Calculated properties

| Formula | System | Theory | Remark | Result |
|---|---|---|---|---|
| LaScO3–LaGaxIn1−xO3 (x = 0.75) heterointerface, (001) orientation, at the in-plane lattice constant of Sr0.5Pb0.5Hf0.25Sn0.75O3 | - | a dielectric-dependent hybrid+SOC | - | valence band offset ΔEv (positive if lower in the second layer) -0.050 eV; computed bandgap of the first layer 6.153 eV; computed bandgap of the second layer 5.151 eV |
| Mg0.6P0.4O1.6/1L WS2 insulator-semiconductor interface | - | dielectric-dependent PBE0 | a learned potential made the glass; this method failed its lab check | computed insulator bandgap Eg 8.401 eV |
| CuCl(110) [F-43m]/CuInS2(110) [I-42d] junction | - | r²SCAN+rVV10 | this method missed its lab check | valence band offset ΔEv (positive if lower in the substrate) 0.41 eV; conduction band offset ΔEc (positive if lower in the substrate) 0.95 eV |
| Y4C5(010) [Pbam]/Bi(01-15) [R-3m] junction | - | r²SCAN+rVV10 | - | work of separation (WoS) 1.46 J/m^2; shortest interatomic distance across the interface 2.33 Å; contact potential difference (CPD) -0.87 eV |
| Ga in place of Si at the interface of C54-TiSi2(311) on Si(111) | 1.3×10¹⁴ per cm² | hybrid DFT (HSE06) | an idealized interface; the same calculation in r2SCAN failed its lab check | electron barrier change due to interface doping, ΦBn(doped) − ΦBn(clean) 0.19 eV |
| film of crystalline OsRu on Al2O3, with 4.5 interfacial O atoms per nm² | - | r²SCAN with HSE06 band edges | a learned potential made the glass; doubtful | ΦBp 3.324 eV |
| LaBr3(10-10) [P63/m]/GeSe(100) [Pnma] junction | - | r²SCAN+rVV10 with HSE06 band edges | - | valence band offset ΔEv (positive if lower in the substrate) -2.81 eV; conduction band offset ΔEc (positive if lower in the substrate) 0.26 eV |
| Fm-3m Al(100) on P4/nmm BaHCl(001) | - | r²SCAN+rVV10 | this method failed a lab check: work of separation | work of separation (WoS) 0.29 J/m^2 |
| NbAs2(001) [C2/m]/Ta2Te3(20-1) [C2/m] junction | - | r²SCAN+rVV10 | - | work of separation (WoS) 0.99 J/m^2; shortest interatomic distance across the interface 2.63 Å; contact potential difference (CPD) -0.83 eV |
| 1L ZrS2 on a Mg(0001) electrode | - | r²SCAN+rVV10 | - | energy per unit area to separate the interface into unrelaxed slabs 1.040 J/m^2; interfacial spacing 2.143 Å; work function Φ of the contact 3.753 eV; sheet-induced vacuum level shift 1.448 eV |
| BaSe3(100) [P-421m]/Sr2SnS4(100) [Ama2] junction | - | r²SCAN+rVV10 with HSE06 band edges | - | valence band offset ΔEv (positive if lower in the substrate) 0.76 eV; conduction band offset ΔEc (positive if lower in the substrate) -0.96 eV |
| Sb(0001)–BaWO4(101) interface | - | r²SCAN+rVV10 | this method failed a lab check: a work of adhesion's change between two substrates | interfacial cleavage energy 0.24 J/m^2; work of adhesion (limited to the metal's work of cohesion) 0.24 J/m^2 |